Computed values

GaCdAgTe₃(310) surface (C222₁, #20) | r²SCAN+rVV10 (remark: on (310), S next to Ga, H to Te) | activation barrier Ea for H₂S(ads) dissociation with the exchange-correlation functional employed 0.31 eV | transition-state energy for H₂S dissociation with the trial's functional -0.49 eV | dissociative adsorption energy of H₂S (adjacent fragments) with the functional used in this run -0.57 eV